DFT results

| crystal | space group | functional | result |
|---|---|---|---|
| trigonal LiIrS2 | P-3m1, #164 | r²SCAN | static k value 14.6 |
| hexagonal Ca3Mg | P-6m2, #187 | HSE06 | calculated energy band gap 0.00 eV |
| triclinic HfTeSe2S2 | P-1, #2 | rVV10 | average volume per atom 25.8 Å³/atom |
| rhombohedral AgInSeTe | R3m, #160 | LDA | density of states within about 0.2 eV of the Fermi energy 0.074 states/eV per atom |